DFT results

[r2SCAN on r2SCAN+rVV10 geometries] unsupported (100) thin film of polar orthorhombic HfO2 (space group Pmn21) with a thickness of 12 metal-atom layers, indices in the a, b, c = 3.4, 5.1, 3.8 Å setting, adsorbate-free (remark: not checked against measurements): specific surface energy (mean of both faces) = 1.96 J m-2, energy with respect to the bulk monoclinic (P21/c) phase = 520.7 meV per cation, energy of the uncleaved crystal above the bulk monoclinic phase (space group P21/c) = 125.0 meV per cation, vacuum-level difference ΔE_vac between the two sides (absolute value) = 0.01 eV
[RPBE on rescaled PBEsol geometries] Al (space group Fm-3m), (7 0 1)-oriented surface, non-reconstructed, misoriented from the (100) plane (remark: not checked against measurements): specific surface energy = 0.91 J m-2 [measured: Al (fcc, Fm-3m): mean surface energy 1.14 J/m²]
[r2SCAN+rVV10//rev-vdW-DF2] VSi2 (space group P6222), (10-12)-oriented surface, outer planes as cut: VSi/Si/Si2/Si at depths of 0.0/0.4/0.8/1.3 Å (remark: not checked against measurements): specific surface energy (at mid-range chemical potentials) = 2.87 J m-2
[LDA on r2SCAN+rVV10 geometries] m-Hf0.5Zr0.5O2 (001) slab in vacuum (P21/c, 6 cation layers), Hf/Zr/Hf/Zr plane sequence, 1 substitutional NH on O sites per side per 27 Å² cell (remark: not checked against measurements): specific surface energy (mean of both faces, relative to the crystal and free NH3 and H2O at 0 K) = 2.52 J m-2, E_rel w.r.t. bulk monoclinic P21/c, NH3(g) and H2O(g) at 0 K = 697.2 meV per cation, energy of the uncleaved crystal above the bulk monoclinic phase (space group P21/c) = 0.3 meV per cation, energy of reaction of the bare film with NH3 to release H2O, per O replaced by NH (exothermic if negative) = 1.017 eV